SnWSe2Te2 (space group P3m1) by r2SCAN+rVV10 => density of electronic states g(E) within roughly 0.2 eV on either side of the Fermi level 0.272 states/eV per atom
HfTaF6 (space group Fm-3m) by vdW-DF3-opt2 (remark: doubtful: a missing or small moment may come from starting with too little spin, or none) => density of electronic states g(E) within roughly 0.2 eV on either side of the Fermi level 1.064 states/eV per atom, elastic modulus C<sub>11</sub> 270.6 GPa, elastic modulus C<sub>12</sub> 19.88 GPa, elastic modulus C<sub>44</sub> -17.49 GPa